{"compound": "interstitial H in the GeO2/Ge(001) interface region", "system": "6.3 Å into the Ge from interface 1, bonded to 2 Ge at charge +1, bonded to 1 Ge at charge -1, Fermi level at the VBM of Ge, against H2 molecules", "method": "HISS", "remark": "one site in one model; its depth differs with its charge; not checked against measurements", "formation energy (q = -1) [eV]": 2.27}
{"compound": "Sr2Pd intermetallic", "space_group": "Pnma", "system": "r2SCAN-optimized geometry with lattice parameters b < a < c", "method": "LAK", "specific Sharvin conductance, (111) plane [×10¹⁵ S/m²]": 0.173}